DFT results

In2AlN3 [R3], neutral Al vacancy (site 1 of 2), 24-atom cell by r²SCAN -> total magnetic moment per cell 3 μ_B, highest spin magnetic moment among all atomic sites 0.658 μ_B
X2-Y2SiO5 [C2/c, monoclinic], lead dopant on an yttrium site (6-fold site), 1 of 8 replaced by MS0 -> total magnetic moment per cell 1 μ_B, highest spin magnetic moment among all atomic sites 0.287 μ_B
beta-PbO2 [P4_2/mnm, tetragonal], lutetium dopant on a lead site, 25% Lu-doped by GGA-PBEsol (remark: doubtful: the moment doesn't fit the electron count, so bands are partly filled on this k-mesh) -> total magnetic moment per cell 0.875 μ_B, highest spin magnetic moment among all atomic sites 0.166 μ_B
Sr3MnN3 [P6_3/m, hexagonal], sulfur dopant on a nitrogen site, 1 of 12 replaced by HSEsol -> total magnetic moment per cell 9 μ_B, highest spin magnetic moment among all atomic sites 1.970 μ_B
KAuH3 [I4/mmm], Sr substituting for K, 1 in 8 by mBEEF (remark: doubtful) -> total magnetic moment per cell 0.408 μ_B, highest spin magnetic moment among all atomic sites 0.020 μ_B
SrMoN3 [P1, triclinic], tantalum dopant on a molybdenum site (site 1 of 2), 1 of 6 replaced by GGA-PBEsol -> total magnetic moment per cell 1 μ_B, highest spin magnetic moment among all atomic sites 0.180 μ_B
anatase TiO2 [I4_1/amd, tetragonal], niobium dopant on a titanium site, 25% Nb-doped, under -1% (001) epitaxial strain by GGA-PBEsol (remark: doubtful) -> total magnetic moment per cell 0.325 μ_B, highest spin magnetic moment among all atomic sites 0.121 μ_B
VPtSe4, niobium dopant on a vanadium site in a sheet, 1 of 6 replaced by r²SCAN -> total magnetic moment per cell 6 μ_B, highest spin magnetic moment among all atomic sites 1.535 μ_B
K2SrSnCl6 [R3, rhombohedral], neutral strontium antisite on the potassium site (site 1 of 2), cell size N_atoms = 30 by TASK -> total magnetic moment per cell 1 μ_B, highest spin magnetic moment among all atomic sites 0.456 μ_B
thortveitite-type In2Si2O7, tungsten dopant on a silicon site, 1 of 6 replaced by r2SCAN+rVV10 -> total magnetic moment per cell 1.926 μ_B
Mg3NiO4 [Pm-3m], Bi substituting for Ni, 1 in 8 by r2SCAN+rVV10 (remark: doubtful: the moment doesn't fit the electron count, so bands are partly filled on this k-mesh) -> total magnetic moment per cell 1.519 μ_B, highest spin magnetic moment among all atomic sites 1.516 μ_B
CsBaIrH6 [F-43m, cubic], neutral barium interstitial, cell size N_atoms = 72 by DFT-LDA (remark: doubtful: the moment doesn't fit the electron count, so bands are partly filled on this k-mesh) -> total magnetic moment per cell 0.859 μ_B, highest spin magnetic moment among all atomic sites 0.037 μ_B
GaAl5N3P3 [P3m1, trigonal], tin dopant on a phosphorus site (next to 4 Al), 1 of 12 replaced by SOGGA11 (remark: doubtful) -> total magnetic moment per cell 0.256 μ_B, highest spin magnetic moment among all atomic sites 0.054 μ_B
thiospinel Lu2FeS4, bromine dopant on a sulfur site, 1 of 16 replaced by HSE12 -> total magnetic moment per cell 15.41 μ_B, highest spin magnetic moment among all atomic sites 3.543 μ_B
MnGa2S2Se2 [P1, triclinic], neutral selenium vacancy (site 1 of 2), cell size N_atoms = 35 by GGA-PBEsol -> total magnetic moment per cell 25 μ_B, highest spin magnetic moment among all atomic sites 4.141 μ_B
MgCd4S3Se2 [Cm, monoclinic], manganese dopant on a cadmium site (next to 4 Se), 1 of 12 replaced by GGA-PBEsol -> total magnetic moment per cell 5 μ_B, highest spin magnetic moment among all atomic sites 4.178 μ_B
Ca4Sb2S [I-42d], neutral Ca interstitial, 28-atom cell by AM05 (remark: doubtful) -> total magnetic moment per cell 0.006 μ_B
InGeI3 [Cmcm, orthorhombic], manganese dopant on an indium site, 1 of 6 replaced by DFT-LDA (remark: doubtful: the moment doesn't fit the electron count, so bands are partly filled on this k-mesh) -> total magnetic moment per cell 4.726 μ_B, highest spin magnetic moment among all atomic sites 4.415 μ_B
hexagonal CrSi2, manganese dopant on a silicon site, 1 of 18 replaced by r2SCAN+rVV10 -> total magnetic moment per cell 4.964 μ_B, highest spin magnetic moment among all atomic sites 3.319 μ_B
chalcopyrite CdGeAs2 [I-42d], Cr substituting for Ge, 25% Cr by GGA-PBEsol -> total magnetic moment per cell 2 μ_B, highest spin magnetic moment among all atomic sites 2.180 μ_B
Hf2Ti3VN6 [Pm, monoclinic], neutral vanadium antisite on the titanium site (site 1 of 3), cell size N_atoms = 24 by HSE (remark: doubtful) -> total magnetic moment per cell 3.961 μ_B, highest spin magnetic moment among all atomic sites 2.175 μ_B
FeSeO3F [P2_1/c, monoclinic], nitrogen dopant on an oxygen site (site 1 of 3), 1 of 24 replaced by r²SCAN (remark: not the ground state) -> total magnetic moment per cell 39 μ_B, highest spin magnetic moment among all atomic sites 4.061 μ_B
Li2MnBr4 [Amm2, orthorhombic] by HSE -> total magnetic moment per cell 20 μ_B, highest spin magnetic moment among all atomic sites 4.662 μ_B
In7P3As4 [R3, rhombohedral], tin dopant on an arsenic site (site 2 of 2), 1 of 8 replaced by r²SCAN (remark: doubtful) -> total magnetic moment per cell 0.250 μ_B, highest spin magnetic moment among all atomic sites 0.041 μ_B